Simulation summary

Compound & Symmetry & Theory & Remark & Energy of mixing ΔE$_{mix}$ (reference states: VWN$_{2}$ and TiWN$_{2}$, both in space group Imm2) [meV atom⁻¹] \\
\hline
orthorhombic Ti$_{2}$VW$_{3}$N$_{6}$ & Imm2, no. 44 & LAK & doubtful: it includes the strain energy of another functional's geometry & -5.560 \\